Calculated properties

[r²SCAN] C40 moly disilicide(0001) slab, t_film = 11.0 Å: work function = 4.21 eV; vs measured: MoSi2 (I4/mmm): work function = 4.73 eV